Calculated properties

GeTeSe [Immm, no. 71] was studied in r²SCAN + spin-orbit coupling (remark: The undoped crystal's own electrons and holes change the coefficient by 10 μV/K or more up to 10²¹ per cm³ at 300 K, up to 10²¹ at 600 K and up to 10²¹ at 900 K, and the second set's often at heavier doping and lower temperature too. Those values hang on the overlap, and on giving electrons and holes the same relaxation time. r2SCAN can close a real gap), where its intrinsic Seebeck coefficient at 300 K with DOS scattering equals 8 μV/K, its intrinsic Seebeck coefficient at 600 K with DOS scattering equals 22 μV/K and its intrinsic Seebeck coefficient at 900 K with DOS scattering equals 26 μV/K. half-Heusler TiPtSn [F-43m] was studied in r²SCAN + spin-orbit coupling (remark: The undoped crystal's own electrons and holes change the coefficient by 10 μV/K or more up to 10¹⁸ per cm³ at 600 K and up to 10¹⁹ at 900 K, and the second set's often at heavier doping and lower temperature too. Those values hang on the gap, and on giving electrons and holes the same relaxation time), where its intrinsic Seebeck coefficient at 600 K with DOS scattering equals 115 μV/K and its intrinsic Seebeck coefficient at 900 K with DOS scattering equals 203 μV/K. Ge7Si25 [P1, no. 1] was studied in r²SCAN + spin-orbit coupling (remark: The undoped crystal's own electrons and holes change the coefficient by 10 μV/K or more up to 10¹⁹ per cm³ at 900 K, and the second set's often at heavier doping and lower temperature too. Those values hang on the gap, and on giving electrons and holes the same relaxation time. r2SCAN usually makes a gap too narrow. HSE06 gives these bands a gap of 1.04 eV), where its intrinsic Seebeck coefficient at 600 K with DOS scattering equals 69 μV/K and its intrinsic Seebeck coefficient at 900 K with DOS scattering equals 71 μV/K. InYSeS [P-6m2, no. 187] was studied in HSE06 + spin-orbit coupling, where its intrinsic Seebeck coefficient at 600 K with DOS scattering equals 903 μV/K and its intrinsic Seebeck coefficient at 900 K with DOS scattering equals 643 μV/K. Within HSE06 + spin-orbit coupling, ZnHgTe2 [I-42d, no. 122] is found to have an intrinsic Seebeck coefficient at 600 K with DOS scattering of -653 μV/K and an intrinsic Seebeck coefficient at 900 K with DOS scattering of -431 μV/K. Within r²SCAN + spin-orbit coupling, CuYBaSeS2 [Cmcm, no. 63] is found to have an intrinsic Seebeck coefficient at 900 K with DOS scattering of -641 μV/K. Within r²SCAN + spin-orbit coupling, Ag2SrO4 [I4_1/a, no. 88] (remark: The undoped crystal's own electrons and holes change the coefficient by 10 μV/K or more up to 10¹⁹ per cm³ at 900 K, and the second set's often at heavier doping and lower temperature too. Those values hang on the gap, and on giving electrons and holes the same relaxation time. r2SCAN usually makes a gap too narrow. HSE06 gives these bands a gap of 2.47 eV; The holes are so heavy that they may hop rather than move in bands, which the calculation assumes) is found to have an intrinsic Seebeck coefficient at 900 K with DOS scattering of -649 μV/K. PbS2 (lead(IV) sulfide) [I4/mcm, no. 140] was studied in HSE06 + spin-orbit coupling, where its intrinsic Seebeck coefficient at 300 K with DOS scattering equals 320 μV/K, its intrinsic Seebeck coefficient at 600 K with DOS scattering equals 186 μV/K and its intrinsic Seebeck coefficient at 900 K with DOS scattering equals 139 μV/K. ZrInAgS4 [Imma, no. 74] was studied in r²SCAN + spin-orbit coupling (remark: The undoped crystal's own electrons and holes change the coefficient by 10 μV/K or more up to 10¹⁸ per cm³ at 900 K, and the second set's often at heavier doping and lower temperature too. Those values hang on the gap, and on giving electrons and holes the same relaxation time. r2SCAN usually makes a gap too narrow. HSE06 gives these bands a gap of 1.45 eV), where its intrinsic Seebeck coefficient at 600 K with DOS scattering equals -726 μV/K and its intrinsic Seebeck coefficient at 900 K with DOS scattering equals -485 μV/K. Cu2Te2Se5 [C2/m, no. 12] was studied in r²SCAN + spin-orbit coupling (remark: The undoped crystal's own electrons and holes change the coefficient by 10 μV/K or more up to 10²¹ per cm³ at 300 K, up to 10²¹ at 600 K and up to 10²¹ at 900 K, and the second set's often at heavier doping and lower temperature too. Those values hang on the overlap, and on giving electrons and holes the same relaxation time. r2SCAN can close a real gap), where its intrinsic Seebeck coefficient at 300 K with DOS scattering equals 3 μV/K, its intrinsic Seebeck coefficient at 600 K with DOS scattering equals 8 μV/K and its intrinsic Seebeck coefficient at 900 K with DOS scattering equals 3 μV/K. Li3As (lithium arsenide) [P6_3/mmc, no. 194] was studied in r²SCAN + spin-orbit coupling (remark: The undoped crystal's own electrons and holes change the coefficient by 10 μV/K or more up to 10¹⁸ per cm³ at 900 K, and the second set's often at heavier doping and lower temperature too. Those values hang on the gap, and on giving electrons and holes the same relaxation time. r2SCAN usually makes a gap too narrow. HSE06 gives these bands a gap of 1.08 eV), where its intrinsic Seebeck coefficient at 600 K with DOS scattering equals -688 μV/K and its intrinsic Seebeck coefficient at 900 K with DOS scattering equals -514 μV/K. Within r²SCAN + spin-orbit coupling, HgAg2SiTe2Se2 [C2, no. 5] (remark: The undoped crystal's own electrons and holes change the coefficient by 10 μV/K or more up to 10¹⁸ per cm³ at 600 K and up to 10¹⁹ at 900 K, and the second set's often at heavier doping and lower temperature too. Those values, of which some even have their sign reversed, hang on the gap, and on giving electrons and holes the same relaxation time. r2SCAN usually makes a gap too narrow. HSE06 gives these bands a gap of 0.88 eV) is found to have an intrinsic Seebeck coefficient at 300 K with DOS scattering of -804 μV/K, an intrinsic Seebeck coefficient at 600 K with DOS scattering of -411 μV/K and an intrinsic Seebeck coefficient at 900 K with DOS scattering of -270 μV/K. La4N2Te2Se [C2/m, no. 12] was studied in r²SCAN + spin-orbit coupling (remark: The undoped crystal's own electrons and holes change the coefficient by 10 μV/K or more up to 10¹⁸ per cm³ at 900 K, and the second set's often at heavier doping and lower temperature too. Those values hang on the gap, and on giving electrons and holes the same relaxation time. r2SCAN usually makes a gap too narrow. HSE06 gives these bands a gap of 1.21 eV), where its intrinsic Seebeck coefficient at 600 K with DOS scattering equals 397 μV/K and its intrinsic Seebeck coefficient at 900 K with DOS scattering equals 125 μV/K. anti-K2NiF4-type Bi2Ba4O was studied in HSE06 + spin-orbit coupling, where its intrinsic Seebeck coefficient at 300 K with DOS scattering equals -165 μV/K, its intrinsic Seebeck coefficient at 600 K with DOS scattering equals -108 μV/K and its intrinsic Seebeck coefficient at 900 K with DOS scattering equals -81 μV/K. Within HSE06 + spin-orbit coupling, IrGeP [Pmn2_1, no. 31] is found to have an intrinsic Seebeck coefficient at 300 K with DOS scattering of 695 μV/K, an intrinsic Seebeck coefficient at 600 K with DOS scattering of 343 μV/K and an intrinsic Seebeck coefficient at 900 K with DOS scattering of 194 μV/K. Within HSE06 + spin-orbit coupling, BaGe7P12 [R-3, no. 148] is found to have an intrinsic Seebeck coefficient at 900 K with DOS scattering of 522 μV/K.